Calculated properties

At the DFT (r2SCAN) level, monolayer GeSe in the SnS structure (at +4% strain along the armchair axis with the other axis held, relaxed from a polar start) (remark: not checked against measurements) shows an in-plane lattice constant along armchair of 4.943 Å, a zigzag lattice parameter a$_{zz}$ of 3.753 Å, a height difference h between the uppermost and lowermost atomic planes of 2.62 Å, a polar displacement of the metal atoms along the armchair direction of 0.746 Å, an in-plane polarization P_2D of 525 pC/m and an effective charge per metal atom averaged over the polar displacement of 4.1 e.
According to DFT (PBEsol), monolayer SnSe in the SnS structure (at -1% biaxial strain, relaxed from a polar start) (remark: not checked against measurements; it has no polar well) has an in-plane lattice constant along armchair of 4.194 Å, a zigzag lattice parameter a$_{zz}$ of 4.195 Å, a height difference h between the uppermost and lowermost atomic planes of 2.72 Å, a polar displacement of the metal atoms along the armchair direction of -0.001 Å, a 2D membrane stress in the armchair (AC) direction (+ tensile, − compressive) of -0.90 N/m and a 2D normal stress along the zigzag axis (tension positive, compression negative) of -0.89 N/m.